rhenium(0001)/MoN-terminated δ-MoN-structured molybdenum mononitride (112̄0) interface; r2SCAN+rVV10; ideal work of separation: 4.38 J m-2; metal–substrate work of adhesion W_a (not exceeding 2σ_metal): 4.38 J m-2; equilibrium contact angle: 68.6 degrees; interfacial distance: 1.99 Å
cubic TaIr₃(110) on top of hexagonal boron nitride (0001); r2SCAN+rVV10 with HSE06 band edges (remark: this method failed a lab check: a barrier's change between two metals on one substrate); n-type barrier height: 2.33 eV; p-type barrier height: 3.19 eV
hexagonal beryllium oxide (112̄0)/orthorhombic potassium peroxide (110) interface, coincidence cell 2; r2SCAN+rVV10; ideal work of separation: 0.784 J m-2; minimum interfacial distance: 1.57 Å; interface dipole barrier: 3.04 eV
HfTa₅C₄ (C2/m, no. 12); r2SCAN; adhesion work on the Cu(111) surface (r2SCAN meta-GGA): 2.39 J m-2